Simulation summary

Ta3HfC2P2 in P3m1 / PBE / calculated density: 11.80 g cm⁻³ / mean NN distance: 2.375 Å / a-axis lattice constant: 3.223 Å / c-axis length: 12.63 Å / mean distance d_avg of the 6 nearest atoms from the P site: 2.559 Å
Mo2Se3Te in P3m1, +1% biaxial strain parallel to (0001) / LDA / effective mass of electrons: 0.55 mₑ
HgCdSe2 in R3m / r2SCAN / Debye temperature from elastic constants: 158.9 K
SnCdCl6, nanosheet / PBE / in-plane ⟨Y2D⟩: 14.19 N/m
SnCd2ZnO5 in P3m1, lattice fixed to that of ZnGe2SnO5 / rev-vdW-DF2 / mean NN distance: 2.118 Å / mean distance d_avg of the 3 nearest atoms from the Cd site: 2.221 Å
Ca2BiTaO6 in Pmm2 / rVV10 / effective mass of electrons: 2.25 mₑ
W2MoO9 in Cmmm / PET-MAD-S 1.6 (machine-learned potential) / G_VRH: 110.7 GPa / Hill Young's modulus EH: 271.9 GPa
O3-type sodium cobalt oxide / PBEsol / calculated density: 5.100 g cm⁻³ / mean NN distance: 2.022 Å / a-axis lattice constant: 2.890 Å / c-axis length: 15.38 Å / mean distance d_avg of the 4 nearest atoms from the Co site: 1.925 Å [experiment: a = 2.88, c = 15.58 Å (rhombohedral, ABCABC oxygen packing, powder)]
PtNi2TeO6 in R3, -1.6% uniaxial strain along [11-20] / MACE-MPA-0 (machine-learned potential) / volume per atom: 12 A^3/atom
SbGa2As3 in P3m1 / r2SCAN / D(E) averaged from about 0.2 eV below to about 0.2 eV above EF: 0.260 states/eV per atom
neodymium orthoferrite in Pm-3m / PBE (remark: not the ground state) / magnetization M: 1.2 μB per atom
CrPSe4, nanosheet, biaxial in-plane strain ε = -1.2% / PBEsol (remark: doubtful: the gap is so narrow that the bands may be crossed or inverted) / calculated energy band gap: 0.1 eV
Al3P2As in Imm2, [001] axis strained uniaxially by -2.25% / GFN1-xTB (tight binding) / strain energy Es: 2.053 meV per atom / uniaxial stress (+ tensile, − compressive): -1.311 GPa
TaTiCN in R3m / LDA / D(E) averaged from about 0.2 eV below to about 0.2 eV above EF: 0.339 states/eV per atom / avg. Fermi velocity vF: 6.492 10⁵ m/s
molybdenum in P63/mmc, under an applied pressure of 6 GPa / r2SCAN / calculated energy band gap: 0.0 eV [experiment: Mo (Im-3m) at ambient pressure: band gap = 0 eV (a metal, no gap)]
HfSSe, nanosheet, uniaxial strain εxx = -1.6%, x ∥ shortest lattice vector / LDA / in-plane transverse strain: 0.308 %
wurtzite zinc oxide in P63mc / LAK / calculated direct gap Eg,dir: 1.377 eV [experiment: band gap = 3.2 eV (300 K)]
Pt in Fm-3m / PBEsol / elastic constant C44: 78.12 GPa / Poisson's ratio νH in the Hill approximation: 0.394 / isotropic aggregate VP: 4.186 km s⁻¹ / polycrystalline transverse sound velocity: 1.750 km s⁻¹ / Debye temperature from elastic constants: 238.8 K [experiment: C44 = 76.5 GPa (fcc), Poisson's ratio = 0.38 (fcc), longitudinal speed of sound = 4.08 km/s (ultrasonic), transverse speed of sound = 1.76 km/s, Debye temperature = 225 K]
CrW2O9 in P4/mmm / PET-OMat-S (machine-learned potential) (remark: without LO-TO splitting) / ω_max(Γ): 869 cm^-1
zirconium diselenide in P21/c / r2SCAN / volume per atom: 24 A^3/atom
SnHfSr2O6 in P4/mmm, initial symmetry P4mm / HSE06@PBE / calculated direct gap Eg,dir: 4.828 eV
Sn2NbSe6 in C2/m / r2SCAN+rVV10 (remark: doubtful: it includes the strain energy of another functional's geometry) / E_f: -0.6 eV/atom
GdLaO2Te in P3m1 / MACE-MPA-0 (machine-learned potential) / volume per atom: 21 A^3/atom
ScV in R-3m / MACE-MPA-0 (machine-learned potential) (remark: without LO-TO splitting) / ω_max(Γ): 148 cm^-1